Calculated properties

| formula | symmetry | theory | average QTAIM atomic volume of Sc [Å^3] | average QTAIM atomic volume of Co [Å^3] | average QTAIM atomic volume of Ni [Å^3] | average QTAIM atomic volume of Ir [Å^3] |
|---|---|---|---|---|---|---|
| Sc4Co2NiIr | R-3m | r2SCAN meta-GGA | 10.4 | 19.0 | 21.1 | 27.0 |